DFT results

AlB2-type scandium diboride, monocrystalline with (11-20) top facet, current flow along [0001], zero surface specularity by r²SCAN + a Boltzmann size-effect model (remark: not checked against measurements; its bulk resistivity comes from a calculation that missed its lab check) → 295 K resistivity of a square nanowire, 5 nm × 5 nm cross-section 29.1 μΩ cm, 295 K resistivity of a square nanowire, 10 nm × 10 nm cross-section 19.2 μΩ cm, 295 K resistivity of a square nanowire, 20 nm × 20 nm cross-section 14.0 μΩ cm
tetragonal ZrNi2Al5 in #139, monocrystalline with (101) top facet, current flow along [010], zero surface specularity by r²SCAN + a Boltzmann size-effect model (remark: not checked against measurements; its bulk resistivity comes from a calculation that missed its lab check) → 295 K resistivity of a square nanowire, 5 nm × 5 nm cross-section 34.1 μΩ cm, 295 K resistivity of a square nanowire, 10 nm × 10 nm cross-section 22.6 μΩ cm, 295 K resistivity of a square nanowire, 20 nm × 20 nm cross-section 16.6 μΩ cm